Calculated properties

Crystal & System & Functional & Remark & Solute energy at the most stable free-surface site on either side of the fracture, relative to substitutional solution in bulk Al (negative = segregates) [eV] \\
\hline
Zr solute atom at the Σ3 (112) symmetric tilt grain boundary about [1$\bar{1}$0] in fcc Al & area per solute atom of 0.78 nm² & DFT-r2SCAN & not checked against measurements; may depend on the cell's size & 0.09 \\